Simulation summary

compound	symmetry	case	theory	remark	result
SnGeSiN4	Pm	+4.5% biaxial strain in the (100) plane, other dimensions held	GGA-PBE	-	computed band gap 0.73 eV
Na4MgTe2Cl2	I4/mmm	-2.25% uniaxial strain along [110]	HSE	doubtful: the step to a band edge, which was taken from another method's bands, may not hold here	computed band gap 1.33 eV
SnN	Fm-3m	-	r²SCAN	-	elastic stiffness c44 61.48 GPa
InI3O9	P63	-	LDA	doubtful: it relaxed to a cell whose proportions differ from the given one's by over 8%	enthalpy of formation -0.58 eV per atom